Calculated properties

bare C54-TiSi₂(001) slab, reaction Ru(tmm)(CO)3 → Ru(tmm)(CO)2* + CO* (Ru(tmm)(CO)3 = tricarbonyl(trimethylenemethane)ruthenium) at a full inhibitor layer of aniline (bound by aniline → C6H6N* + H*; 4.5 per nm²), less one molecule per cell,, 1.57 nm² supercell, gas pressure 10 Pa
functional: transition-state theory on optB88-vdW//r2SCAN+rVV10
remark: not checked against measurements; a spectator ligand has slipped on or left its metal; from a constrained structure, not a true saddle; other bonds change too; the inhibitors move aside, over an unknown barrier; the slab has a lower form; the top may be a constrained point on the way into the layer; with estimated vibrations
Arrhenius activation energy E_a with the adsorbed state as initial state, T = 250 °C: 1.57 eV
common logarithm of the forward reaction rate coefficient (per second, from the adsorbed state) at 250 °C: -3.6
lg(k_rev/s⁻¹), T = 250 °C: 9.9
log10 of the forward rate per site in s⁻¹ at 250 °C, ignoring the reverse reaction: -10.2